- AlGa3Sb2Bi2 in Fmm2: r2SCAN meta-GGA average distance d$_{avg}$ from Al to the 4 nearest atoms 2.714 Å
- CaAl$_2$Ga$_2$O$_7$ in P$\bar{1}$, triclinic: r2SCAN meta-GGA average distance d$_{avg}$ from Al to the 4 nearest atoms 1.765 Å
- Al2Ga2AsSb3 in Pmm2: HSE06 hybrid DFT average distance d$_{avg}$ from Al to the 4 nearest atoms 2.617 Å
- In$_2$AlGaP$_2$Sb$_2$ in Cm, monoclinic: r2SCAN meta-GGA average distance d$_{avg}$ from Al to the 4 nearest atoms 2.551 Å, average distance d$_{avg}$ from Ga to the 4 nearest atoms 2.568 Å
- GaAl$_3$As$_2$PSb in Pm, monoclinic: r2SCAN meta-GGA average distance d$_{avg}$ from Al to the 4 nearest atoms 2.493 Å
- Al$_2$SSe$_2$ in Cc, monoclinic: r2SCAN meta-GGA average distance d$_{avg}$ from Al to the 4 nearest atoms 2.371 Å
- Ca$_2$AlGaO$_5$ in Cm, monoclinic: HSE06 hybrid DFT average distance d$_{avg}$ from Al to the 4 nearest atoms 1.836 Å, average distance d$_{avg}$ from Ga to the 4 nearest atoms 1.908 Å
- Al$_3$GaS$_2$Se$_4$ in Cm, monoclinic: r2SCAN meta-GGA average distance d$_{avg}$ from Al to the 4 nearest atoms 2.378 Å
- Ca$_3$AlGaAs$_4$ in C2, monoclinic: r2SCAN meta-GGA average distance d$_{avg}$ from Al to the 4 nearest atoms 2.467 Å, average distance d$_{avg}$ from Ga to the 4 nearest atoms 2.485 Å
- Al3BAs2P2 in Fmm2: HSE06 hybrid DFT average distance d$_{avg}$ from Al to the 4 nearest atoms 2.411 Å
- Ba$_2$Al$_3$InSe$_4$Te$_4$ in Pm, monoclinic: r2SCAN meta-GGA average distance d$_{avg}$ from Al to the 4 nearest atoms 2.528 Å, average distance d$_{avg}$ from In to the 4 nearest atoms 2.694 Å
- AlGaSbBi in I2$_1$2$_1$2$_1$, orthorhombic: r2SCAN meta-GGA average distance d$_{avg}$ from Al to the 4 nearest atoms 2.715 Å
- In$_2$AlGaSe$_4$ in Cm, monoclinic: HSE06 hybrid DFT average distance d$_{avg}$ from Al to the 4 nearest atoms 2.402 Å, average distance d$_{avg}$ from Ga to the 4 nearest atoms 2.425 Å
- CsRbAl$_2$S$_4$ in C2, monoclinic: r2SCAN meta-GGA average distance d$_{avg}$ from Al to the 4 nearest atoms 2.255 Å
- In3Al4SbAs6 in Cm: r2SCAN meta-GGA average distance d$_{avg}$ from Al to the 4 nearest atoms 2.497 Å
- InAl$_3$As$_2$Sb$_2$ in Pm, monoclinic: r2SCAN meta-GGA average distance d$_{avg}$ from Al to the 4 nearest atoms 2.577 Å
- LaCuAlGa2 in Fmm2: GGA-PBEsol average distance d$_{avg}$ from Al to the 4 nearest atoms 2.581 Å
- Ga$_4$AlBN$_2$As$_4$ in Cm, monoclinic: r2SCAN meta-GGA average distance d$_{avg}$ from Al to the 4 nearest atoms 2.371 Å, average distance d$_{avg}$ from B to the 4 nearest atoms 2.126 Å
- ordered Al$_{0.5}$In$_{0.5}$Te in I222, orthorhombic: r2SCAN meta-GGA average distance d$_{avg}$ from Al to the 4 nearest atoms 3.061 Å
- Ca$_2$AlGa$_3$Te$_8$ in Pm, monoclinic: r2SCAN meta-GGA average distance d$_{avg}$ from Al to the 4 nearest atoms 2.637 Å, average distance d$_{avg}$ from Ga to the 4 nearest atoms 2.642 Å
- InGaAlSbP$_4$ in Pm, monoclinic: r2SCAN meta-GGA average distance d$_{avg}$ from Al to the 4 nearest atoms 2.435 Å, average distance d$_{avg}$ from Sb to the 4 nearest atoms 2.657 Å
- B2AlInPAs3 in Cm: r2SCAN meta-GGA average distance d$_{avg}$ from Al to the 4 nearest atoms 2.382 Å, average distance d$_{avg}$ from In to the 4 nearest atoms 2.491 Å
- AlTe in C2/m, monoclinic: r2SCAN+D3(BJ) average distance d$_{avg}$ from Al to the 4 nearest atoms 2.642 Å
- Ga$_2$Al$_5$InN$_8$ in Pm, monoclinic: r2SCAN meta-GGA average distance d$_{avg}$ from Al to the 4 nearest atoms 1.901 Å, average distance d$_{avg}$ from In to the 4 nearest atoms 2.121 Å
- ZnCdAlGa3O8 in P-1: HSE06 hybrid DFT average distance d$_{avg}$ from Al to the 4 nearest atoms 1.929 Å
- SrAlGaS$_2$Se$_2$ in Ama2, orthorhombic: r2SCAN meta-GGA average distance d$_{avg}$ from Al to the 4 nearest atoms 2.336 Å
- Ba2Mg2Al5Ga in C222: r2SCAN meta-GGA average distance d$_{avg}$ from Al to the 4 nearest atoms 2.778 Å